{"compound": "VGe", "space_group": "P213, #198", "method": "r2SCAN", "lowest optical phonon at the zone centre (negative if imaginary) [cm⁻¹]": 122.1}